r²SCAN gives CsCrS2 (Immm) (spins alternating (001) planes) a net spin moment of 0.00 Bohr magnetons per atom.
r²SCAN predicts that CsRbO8BrCl (R3m, rhombohedral) (remark: doubtful) has a mh* (harmonic average over directions) of 6.593 m0.
HSE gives KF5 (I4_1/amd, tetragonal) a theoretical band gap of 2.14 eV.
TPSS gives LiTiPtGa (F-43m, cubic) an atomic volume of 14.2 Å³ per atom.
rVV10 predicts that alpha-krypton difluoride (I4/mmm, tetragonal) (at 2 GPa) (remark: without LO-TO splitting) has a maximum zone-center phonon frequency (no LO-TO splitting) of 471 1/cm.
evGW@r2SCAN gives ordered Sn0.2Si0.8C (P3m1, trigonal) a theoretical band gap of 1.63 eV.
HSE06+D3 gives C16H28N2O2Zn (C2) a theoretical band gap of 3.96 eV.
r²SCAN predicts that Ca2Pt (Fm-3m) has a formation energy per atom of -0.80 eV per atom.